First-principles data

We ran r2SCAN on r2SCAN+rVV10 geometries on an F atom (bonded to Hf; F-Hf 1.94 Å; one of 2 alike) of intact adsorbed HfF4 on amorphous SiO2 with 4.1 Si-CH3 per nm² (coverage 0.69 per nm²) (remark: one small patch, and a learned potential made the glass) and found that its Bader charge of F (ground state) is -0.73 e, its Bader charge of F (with the core hole, counting its charge) is 0.04 e and its adsorbate's gain of Bader electrons with the core hole (which overstates the charge transfer) is 0.09. When an N atom (in C6H14NSi; bonded to 2 C and Si) of reacted SiH3(NiPr2) (split into C6H14NSi (on O and Ru) and 3 × H (on Ru)) on Ru(0001)-p(2×2)-O (θ = 1/4, hcp sites) (adsorbed at a surface density of 0.99 × 10¹⁴ per cm²) is calculated with r2SCAN on r2SCAN+rVV10 geometries (remark: other products may be lower), the Bader charge of N (ground state) is -1.54 e, the Bader charge of N (with the core hole, counting its charge) is -1.33 e and the adsorbate's gain of Bader electrons with the core hole (which overstates the charge transfer) is 0.57. When the band of the Si-H stretch of SiH bonded to three Si (one mode per cell) at the reacting site after the step H2Se(g) → SeH* + H* (at the two atoms of one dimer (bare Si and bare Si)) on otherwise chlorine-saturated 2×1 silicon (001) surface (2.4 nm² surface cell) is calculated with PBEsol (remark: the product may have lower forms), the harmonic wavenumber is 2123 cm-1. We ran rev-vdW-DF2 with HSE06 band edges on Nb incorporated on the Zr sublattice in TiZrPb2O6 (R3m) (atoms exchanged with reservoirs of the pure elements) (remark: not checked against measurements) and found that its formation energy with Fermi level in mid gap is 1.29 eV and its most stable charge with Fermi level in mid gap is 1 e. We ran one-shot HSE06 on r2SCAN+rVV10 orbitals and geometries on a vacuum-separated HfO2 (100) slab containing 8 cation planes and constructed from the non-centrosymmetric orthorhombic structure (space group Pca2_1) (polar axis ∥ c, uncapped, with in-plane lattice relaxation, areas quoted as cut) (remark: this method missed its lab check; the k-mesh can miss a band edge) and found that its ionisation energy (from the bulk band edge, mean of both faces) is 9.01 eV. We ran HSE06 on substitutional nitrogen at the oxygen site in a monoclinic HfO2(010) capacitor with two Mo(110) electrodes and 5.6 extra oxygen atoms per nm² (interface 1, 1.7 Å from the electrode's outermost plane, site bonded to 2 Hf and 1 Mo, 9.4×10¹³ /cm²) (remark: one site in one model; not checked against measurements) and found that its formation energy at the electrode's Fermi level (against N2 molecules and O2 molecules) is 3.01 eV. We ran scalar-relativistic r2SCAN on an isolated neutral Kr–Cd atom pair (lowest state found, E(AB) − E(A) − E(B)) (remark: not checked against measurements) and found that its interaction energy (1.3 Å apart) is 58.99 eV, its interaction energy (1.4 Å apart) is 40.49 eV, its interaction energy (1.5 Å apart) is 28.07 eV, its interaction energy (1.6 Å apart) is 19.61 eV, its interaction energy (1.8 Å apart) is 9.819 eV and its interaction energy (2 Å apart) is 5.097 eV. We ran r2SCAN ΔSCF on non-crystalline In2O3 (free of defects) (remark: such values missed their lab check; a learned potential made the glass) and found that its change in the mean binding-energy difference O 1s less In 3d (relative to crystalline In2O3, mean over 4 quenched samples) is -0.11 eV, its change in the mean binding-energy difference O 1s less In 3d (relative to crystalline In2O3, lowest of 4 quenched samples) is -0.14 eV, its change in the mean binding-energy difference O 1s less In 3d (relative to crystalline In2O3, highest of 4 quenched samples) is -0.07 eV and its scatter (1σ) of the change in the mean binding-energy difference O 1s less In 3d (over 4 quenched samples) is 0.03 eV. We ran scalar-relativistic PBE0 on an isolated pair of neutral Ni and Se atoms (lowest electronic state found, head-on collision, by centre-of-mass energy) (remark: not checked against measurements) and found that its distance of closest approach (at 1 eV) is 1.624 Å, its distance of closest approach (at 3 eV) is 1.556 Å, its distance of closest approach (at 10 eV) is 1.416 Å, its distance of closest approach (at 30 eV) is 1.228 Å, its distance of closest approach (at 100 eV) is 0.994 Å and its distance of closest approach (at 300 eV) is 0.790 Å. When zinc cluster containing 2 atoms, supported on tungsten(110) (minimum-energy configuration found, non-reacted with the surface) is calculated with r2SCAN+rVV10 (remark: this method missed its lab check), the binding energy per atom against isolated adatoms (positive if bound) is 0.09 eV, the energy to detach one atom as an isolated adatom is 0.18 eV, the energy per atom relative to the bulk metal is -0.37 eV and the binding energy per atom against free atoms (positive if bound) is 2.05 eV. We ran r²SCAN on the asymmetrical [110] tilt boundary (0 0 1)∥(-7 7 2) (78.6° misorientation) in RuAl with the CsCl structure (remark: not checked against measurements) and found that its grain boundary energy is 1.69 J/m². When LiGe (I41/a) (at the r2SCAN equilibrium geometry) is calculated with HSE06 + Boltzmann transport with a constant relaxation time (remark: the same calculation in r2SCAN missed its lab check on Hall coefficients for a constant mean free path; its Fermi surface is small, so slight doping could change this greatly; a component's sign depends on the scattering that is assumed), the ordinary weak-field Hall coefficient at 295 K (negative if electron-like) (field along a) is -130 ×10⁻¹⁰ m³/C, the ordinary weak-field Hall coefficient at 295 K (negative if electron-like) (field along c) is 18.2 ×10⁻¹⁰ m³/C and the ordinary weak-field Hall coefficient at 295 K (negative if electron-like) (averaged over directions) is -80.5 ×10⁻¹⁰ m³/C. We ran scalar-relativistic Hartree-Fock on an isolated neutral As–Ru atom pair (collision: head-on, energy: CM frame, electronic state: lowest found) (remark: not checked against measurements) and found that its distance of closest approach (at 3000 eV) is 0.4535 Å. We ran PBE0-D3(BJ)//ωB97X-D3(BJ) on the pre-reactive complex for the protonolysis reaction MoO2I2 + HCOOH → MoO2(HCOO)I + HI in the gas phase (multiplicity = 1) (remark: not checked against measurements) and found that its enthalpy at 298 K relative to the separated reactants is -43.0 kJ/mol. We ran ωB97M-V//ωB97X-D3(BJ) on the gas-phase dissociation SnMeI⁺ → SnMe⁺ + I (remark: not checked against measurements) and found that its dissociation energy at 0 K is 1.16 eV. We ran LDA on tetragonal (P42/nmc) HfO2 with Sr on 6.25% of the cation sites and compensating vacancies on 3.12% of the O sites (clamped to the polar phase's (111) plane at -2% biaxial strain, in its own lowest orientation, one quasi-random Hf30Sr2O62 cell) (remark: the same calculation in r2SCAN+rVV10 missed its lab check; the tetragonal cell is distorted, and is tetragonal only on average) and found that its mean static permittivity (at fixed strain) is 26.6, its static permittivity normal to the film (at fixed strain, with its fourfold axis at about 55° to the film's normal) is 28.3, its lowest principal static permittivity (at fixed strain) is 23.7, its middle principal static permittivity (at fixed strain) is 27.1 and its highest principal static permittivity (at fixed strain) is 28.8.